DFT results

Calculations on a (001)-oriented surface of orthorhombic TaW2 (Fmmm, orthorhombic) (slab thickness = 20.3 Å) with rev-vdW-DF2 yield a DOS within ~0.2 eV of E_F of 0.549 states/eV per atom.
Calculations on neutral carbon in an interstitial position in hexagonal ZrN (P6_3/mmc, hexagonal) (36 atoms/cell) with DFT-PBEsol yield a DOS within ~0.4 eV of E_F of 0.272 states/eV per atom.
With DFT (LDA), we obtain for a (110)-oriented surface of zinc blende HgSe (slab thickness = 13.0 Å) (remark: doubtful: it includes the strain energy of another functional's geometry) a surface energy γ of 0.3 J m-2.
Calculations on hexagonal Al4B4N4As3P (P-6m2, hexagonal) with DFT (LDA) yield an atomic volume of 15 Å³ per atom.
With DFT (r2SCAN), we obtain for a neutral sodium vacancy (site 3 of 4) in tetragonal Na6AsPSe8 (P-4, tetragonal) (32-atom supercell, referenced to the pure elements) (remark: doubtful: it includes the strain energy of another functional's geometry) a defect formation enthalpy ΔH_f of 2.9 eV.
With DFT-PBEsol, we obtain for Sr substituting for Ca in Ca2BiNbO6 (Amm2) (1 in 8) a calculated largest energy gap near the Fermi level of 3.128 eV and a calculated occupied-unoccupied gap of 3.128 eV.
Calculations on a neutral tungsten vacancy (site 1 of 3) in orthorhombic ordered W0.75Mo0.25Se2 (Pmm2, orthorhombic) (24-atom supercell, referenced to the pure elements) with PET-OMat-S (machine-learned potential) (remark: doubtful: it includes the strain energy of another functional's geometry) yield a defect formation enthalpy ΔH_f of 4.1 eV.
With DFT-PBEsol, we obtain for cadmium substituting for zinc in NaTl-type LiZn (sublattice concentration 1/16) (remark: doubtful: it includes the strain energy of another functional's geometry) a substitutional energy of 0.0 eV.
Calculations on tin substituting for antimony in tetragonal Ga3SbS4 (I4/mmm, tetragonal) (sublattice concentration 1/4) with DFT-PBEsol yield a DOS within ~0.4 eV of E_F of 0.397 states/eV per atom.
With DFT-PBEsol, we obtain for a neutral titanium-on-niobium antisite in cubic TiNbRu2 (Fm-3m, cubic) (32 atoms/cell) an average outward displacement of the defect's nearest neighbors of -0.024 angstrom and a maximum change in position of a host atom of 0.024 angstrom.
Calculations on the (11-20) surface of delafossite CuInO2 (R-3m) (5.0 Å film) with DFT (r2SCAN) yield a surface energy γ of 1.1 J m-2.
With DFT-PBEsol, we obtain for a (001)-oriented surface of TiO2(B) (C2/m, monoclinic) (slab thickness = 18.8 Å) a conduction band minimum below the vacuum level of 4.4 eV. In experiments on TiO2 (phase not stated), the electron affinity is 4 eV.
With DFT (r2SCAN), we obtain for a neutral hafnium vacancy in TiP-type HfP (32 atoms/cell) an average outward displacement of the defect's nearest neighbors of -0.033 angstrom and a maximum change in position of a host atom of 0.113 angstrom.
Calculations on a neutral native aluminum interstitial in trigonal In2AlSb3 (P3m1, trigonal) (36 atoms/cell) with DFT-PBE yield a calculated occupied-unoccupied gap of 0.000 eV.
Calculations on niobium substituting for zirconium in FeB-type ZrSi (doped with 25% niobium and biaxially strained by -0.75% in the (010) plane) with DFT-PBEsol yield a DOS within ~0.4 eV of E_F of 0.399 states/eV per atom.
Calculations on a (11-20)-oriented surface of rhombohedral HfSn (R-3m, rhombohedral) (slab thickness = 6.4 Å) with DFT-PBEsol yield an electron work function of 3.6 eV.